Fr2 Te3 Zn2 (P-1), bismuth substituting for tellurium (3-fold site), 1/15 substitution
functional: r2SCAN
lattice constant a: 4.472 Å
lattice constant b: 7.853 Å
lattice constant c: 8.671 Å
mean distance from the doped site to its 3 nearest neighbours: 2.721 Å
change in volume per atom: -0.058 %

Al1 Ga3 La2 Rh4 (C222), mercury substituting for gallium (5-fold site), 1/9 substitution
functional: r2SCAN
lattice constant a: 6.135 Å
lattice constant b: 6.165 Å
lattice constant c: 10.06 Å
mean distance from the doped site to its 5 nearest neighbours: 2.737 Å
change in volume per atom: 1.133 %